DFT results

Within PET-MAD-S 1.6 (machine-learned potential), GaAl2F9 in P-3m1 is found to have a formation enthalpy of -3.54 eV per atom.
monoclinic CrPtSe₄ in P2/m, #10 was studied in LDA (remark: doubtful: it includes the strain energy of another functional's geometry), where its formation enthalpy equals -0.33 eV per atom.
Hf3ZrO8 in P-4m2 was studied in r2SCAN (remark: doubtful: it includes the strain energy of another functional's geometry), where its formation enthalpy equals -3.84 eV per atom.
A free-standing 2D crystal of WSnS₄ was studied in LDA (remark: doubtful: it includes the strain energy of another functional's geometry), where its formation enthalpy equals -0.42 eV per atom.
monoclinic Hf₂Ti₃TaN₆ in Cm, #8 was studied in PBE (remark: doubtful: it includes the strain energy of another functional's geometry), where its formation enthalpy equals -1.81 eV per atom.
tetragonal Nb₂AgCu in P4mm, #99 was studied in PBEsol, where its formation enthalpy equals 0.21 eV per atom.
hexagonal NbRuB in P6̄2m, #189 was studied in r2SCAN (remark: doubtful: it includes the strain energy of another functional's geometry), where its formation enthalpy equals -0.58 eV per atom.
cubic AuInGa₄Se₈ in F4̄3m, #216 was studied in MACE-MPA-0 (machine-learned potential), where its formation enthalpy equals -0.41 eV per atom.
Within SevenNet-l3i5+D3(BJ) (machine-learned potential), Sr2ScNbO6 in I4/mmm is found to have a formation enthalpy of -3.14 eV per atom.
ScBiAl2O6 in P4/mmm was studied in r2SCAN, where its formation enthalpy equals -2.72 eV per atom.
Within PBE, Tb2Fe2In in C2/c is found to have a formation enthalpy of -0.10 eV per atom.
WReS2Se2 in P3m1 was studied in PBE+D3(BJ), where its formation enthalpy equals -0.49 eV per atom.
tetragonal Rb₂NaFeF₅ in P4/mbm, #127 was studied in PBE+U, where its formation enthalpy equals -2.66 eV per atom.
tetragonal AgCuH₂O₂ in P4̄m2, #115 was studied in MACE-MPA-0 (machine-learned potential), where its formation enthalpy equals -0.52 eV per atom.
1T-NbSe₂ was studied in TPSS (remark: doubtful: it includes the strain energy of another functional's geometry), where its formation enthalpy equals -0.82 eV per atom.
tetragonal Ge₂ZrHfO₆ in P4/mmm, #123 was studied in LDA, where its formation enthalpy equals -2.43 eV per atom.